Computed values

Q: What does PBEsol+DMFT give for Mo2GaC in C2/m?
A: The largest lasting moment of a d shell in the paramagnet is 0.136 μB, the largest instantaneous moment of a d shell is 1.751 μB and the mass enhancement of the quasiparticles is 1.115.

Task: estimate the PBEsol+DMFT result for TiCo₄Au intermetallic in F4̄3m.
Answer: largest lasting moment of a d shell in the paramagnet 0.657 μB, largest instantaneous moment of a d shell 1.629 μB and mass enhancement of the quasiparticles 2.063

Task: estimate the PBEsol+DMFT result for Ni₂Co₃Pd intermetallic in P6̄m2 (-0.5% biaxial strain in the (11-20) plane).
Answer: largest lasting moment of a d shell in the paramagnet 1.265 μB, largest instantaneous moment of a d shell 1.767 μB and mass enhancement of the quasiparticles 2.851

Task: estimate the PBEsol+DMFT result for the sodium palladium oxide Na₂PdO₂ in R3̄m.
Answer: largest lasting moment of a d shell in the paramagnet 1.170 μB, largest instantaneous moment of a d shell 1.484 μB and mass enhancement of the quasiparticles 3.678

Task: estimate the PBEsol+DMFT result for hexagonal MnCoGe (+1.5% uniaxial strain along [11-20]).
Answer: largest lasting moment of a d shell in the paramagnet 3.151 μB and largest instantaneous moment of a d shell 3.390 μB

Q: What does PBEsol+DMFT give for the calcium cobalt oxide Ca₃CoO₆ in C2/m?
A: The largest lasting moment of a d shell in the paramagnet is 2.773 μB and the largest instantaneous moment of a d shell is 3.054 μB.

Q: What does PBEsol+DMFT give for Ta2W3Mo4 in P-3m1?
A: The largest lasting moment of a d shell in the paramagnet is 0.034 μB, the largest instantaneous moment of a d shell is 1.717 μB and the mass enhancement of the quasiparticles is 1.040.

Q: What does PBEsol+DMFT give for Cs₂V₂Br₅Cl in Amm2 (remark: not the ground state)?
A: The largest lasting moment of a d shell in the paramagnet is 2.967 μB and the largest instantaneous moment of a d shell is 3.048 μB.

Q: What does PBEsol+DMFT give for Co4Al2InGe in Pmmm?
A: The largest lasting moment of a d shell in the paramagnet is 0.387 μB, the largest instantaneous moment of a d shell is 1.365 μB and the mass enhancement of the quasiparticles is 1.636.

Task: estimate the PBEsol+DMFT result for TiSe2 in P63mc (-0.8% biaxial strain in the (0001) plane).
Answer: largest lasting moment of a d shell in the paramagnet 0.046 μB, largest instantaneous moment of a d shell 1.473 μB and mass enhancement of the quasiparticles 1.107

Q: What does PBEsol+DMFT give for Zr2CoSi2 in Immm?
A: The largest lasting moment of a d shell in the paramagnet is 0.152 μB, the largest instantaneous moment of a d shell is 1.411 μB and the mass enhancement of the quasiparticles is 1.171.

Q: What does PBEsol+DMFT give for BaIr₂Ni intermetallic in R3m?
A: The largest lasting moment of a d shell in the paramagnet is 0.174 μB, the largest instantaneous moment of a d shell is 1.028 μB and the mass enhancement of the quasiparticles is 1.191.

Task: estimate the PBEsol+DMFT result for TiRh₄Zn₂Ga intermetallic in P4/mmm.
Answer: largest lasting moment of a d shell in the paramagnet 0.030 μB, largest instantaneous moment of a d shell 1.526 μB and mass enhancement of the quasiparticles 1.116

Q: What does PBEsol+DMFT give for the manganese indium boride Mn₂InB₂ in Cmmm?
A: The largest lasting moment of a d shell in the paramagnet is 0.574 μB, the largest instantaneous moment of a d shell is 1.960 μB and the mass enhancement of the quasiparticles is 1.664.

Q: What does PBEsol+DMFT give for RbCrSe2 in I-4m2?
A: The largest lasting moment of a d shell in the paramagnet is 3.001 μB and the largest instantaneous moment of a d shell is 3.353 μB.

Task: estimate the PBEsol+DMFT result for La₂YNi₂ intermetallic in Cmmm.
Answer: largest lasting moment of a d shell in the paramagnet 0.041 μB, largest instantaneous moment of a d shell 1.001 μB and mass enhancement of the quasiparticles 1.085